N12 run on Ag3MnP2O8 (P-1) finished: highest spin magnetic moment among all atomic sites = 3.555 μB
HSE06 run on Hf2ZrNi (P4/mmm), (110) surface, 6.7 Å film finished: density of states within about 0.2 eV of the Fermi energy = 0.822 states/eV per atom